According to PBEsol, Reuss's bound at 300 K, Mo3NiPt2 (Pmma) has a BR (300 K, PBEsol) of 281.0 GPa.

At the PBEsol, Reuss's bound at 300 K level, AuPdTi6 (#200) shows a BR (300 K, PBEsol) of 145.2 GPa.

According to PBEsol, Reuss's bound at 300 K, Co3Pd2Ru (#11) has a BR (300 K, PBEsol) of 216.1 GPa.